First-principles data

## c-BN (001) contacted by LaOs$_{2}$
DFT-r2SCAN results
energy per unit interface area: 2.25 J/m^2